DFT results

With PBEsol+DMFT, we obtain for ScTiPd (space group P-62m) a maximum PM-phase persistent d-shell moment of 0.293 μ_B, a max. d-shell μ<sub>inst</sub> of 1.706 μ_B and a quasi-particle mass in units of the bare band mass of 1.183.
Calculations on MgScNO (space group Pbcm) (at 1.5 GPa) with DFT-PBEsol yield a calculated VBM–CBM gap of 1.4 eV.
With DFT-PBEsol, we obtain for Mn<sub>7</sub>Ir (space group Fm-3m) (+0.5% [001] uniaxial strain) a calculated density of 10.96 g/cm³, a ⟨d<sub>NN</sub>⟩ of 2.485 angstrom, a distance from iridium to the closest atom in its first coordination shell of 2.485 angstrom, a longest center-to-vertex distance in the Ir coordination polyhedron of 2.494 angstrom and an average transverse strain of -0.175 %.
Calculations on PbSi<sub>4</sub> (space group Imm2) (same cell size and shape as SnSi<sub>4</sub>) with DFT-r2SCAN yield a ⟨d<sub>NN</sub>⟩ of 2.383 angstrom and a ⟨d⟩ from the Pb site to its 4 NNs of 2.604 angstrom.
Calculations on AlIn<sub>4</sub>N<sub>5</sub> (space group Cm) (under biaxial strain of -0.5% in the (001) plane) with DFT-r2SCAN yield a V/N of 14 Å³ per atom.
Calculations on Co4PtRh3 (space group R3m) with DFT-r2SCAN (remark: doubtful) yield a formation energy of 0.0 eV atom⁻¹.
Calculations on Hf2TaV3C4 (space group P-3m1) with MACE-MPA-0 (machine-learned potential) yield a lowest Γ-point phonon frequency excluding acoustic modes (imaginary reported as negative) of -63.16 cm-1.
Calculations on Cd<sub>4</sub>Sb<sub>2</sub>Te (space group I4/mmm) with DFT-r2SCAN yield a D(E) averaged from about 0.2 eV below to about 0.2 eV above E<sub>F</sub> of 0.574 states/eV per atom.
Calculations on Mg<sub>4</sub>Ge<sub>3</sub>Se<sub>5</sub>Te<sub>2</sub> (space group R3m) (under biaxial strain of -3% in the (0001) plane) with DFT-HSE06 yield a V/N of 22 Å³ per atom.
Calculations on SnCr<sub>2</sub>MnO<sub>6</sub> (space group R3) with PBEsol+DMFT yield a maximum PM-phase persistent d-shell moment of 4.828 μ_B and a max. d-shell μ<sub>inst</sub> of 4.844 μ_B.
Calculations on SnTi<sub>2</sub>BaO<sub>6</sub> (space group P4/mmm) with SevenNet-0 (machine-learned potential) yield a V/N of 13 Å³ per atom.
With DFT-HSE06, we obtain for AuHf<sub>4</sub>GeC<sub>2</sub> (space group P-6m2) (+3% biaxial strain in (0001), no Poisson relaxation) a calculated VBM–CBM gap of 0.0 eV.
Calculations on HgCd<sub>5</sub>O<sub>6</sub> (space group C2/m) (under biaxial strain of +0.8% in the (001) plane) with optB88-vdW yield a V/N of 14 Å³ per atom.
With DFT-PBEsol, we obtain for SnCo<sub>2</sub>Hf (space group P4<sub>2</sub>/mmc) (treated as non-magnetic) a D(E) averaged from about 0.4 eV below to about 0.4 eV above E<sub>F</sub> of 0.893 states/eV per atom and a relative energy (reference: run with ferromagnetic initial moments) of -1.10 meV per Co atom.
With DFT-r2SCAN, we obtain for BiAg<sub>8</sub>Ca<sub>2</sub>Sb (space group P-4m2) a unit cell dimension a of 5.637 angstrom, a unit-cell edge length c of 8.010 angstrom, a calculated density of 8.310 g/cm³, a ⟨d<sub>NN</sub>⟩ of 2.967 angstrom, a distance from bismuth to the closest atom in its first coordination shell of 3.308 angstrom and a longest center-to-vertex distance in the Bi coordination polyhedron of 3.484 angstrom.
Calculations on rock-salt zirconium monosulfide (space group Fm-3m) with MS0 yield an average band velocity magnitude at E<sub>F</sub> of 8.103 10⁵ m/s and a relative total energy (P4/nmm phase taken as zero) of 141.4 meV/atom.
As measured, Fe (Im-3m) has an ordered moment of 2.2 μB (for Fe, polarized neutron diffraction). With WC, we obtain for bcc Fe (space group Im-3m) a D(E) averaged from about 0.2 eV below to about 0.2 eV above E<sub>F</sub> of 0.947 states/eV per atom, an average band velocity magnitude at E<sub>F</sub> of 4.265 10⁵ m/s, a spin polarisation near the Fermi level of 42.35 % and a maximum atom-resolved spin moment of 2.098 μ_B.
With DFT-HSE06, we obtain for Ga6AsP5 (space group C222) a calculated lowest direct band-gap energy E<sub>dir</sub> of 2.208 eV.
Calculations on Mn3C (space group Pnma) with MACE-MPA-0 (machine-learned potential) yield a V/N of 9 Å³ per atom.
Calculations on TiZrHfN<sub>3</sub> (space group P2/m) with DFT-r2SCAN yield a unit cell dimension a of 5.482 angstrom, a lattice parameter b of 3.159 angstrom, a unit-cell edge length c of 7.671 angstrom, a calculated density of 8.989 g/cm³, a ⟨d<sub>NN</sub>⟩ of 2.205 angstrom and a lattice parameter β (conventional cell) of 90.10 degrees.
Calculations on Ni2In-type FeMnGe with rSCAN (remark: doubtful: it includes the strain energy of another functional's geometry) yield a formation energy of 0.0 eV atom⁻¹.
With mBJ, we obtain for double perovskite Ba2YSbO6 (space group Fm-3m) a CBM effective mass of 0.54 m_e.
With DFT-HSE06, we obtain for Pb<sub>5</sub>S<sub>2</sub>Se<sub>2</sub>Te (space group C2/m) (-0.75% [010] uniaxial strain) a calculated VBM–CBM gap of 0.8 eV.
Calculations on RuSrBa<sub>2</sub>O<sub>6</sub> (space group R-3) with DFT-r2SCAN yield a net magnetization of 0.2 μ_B/atom.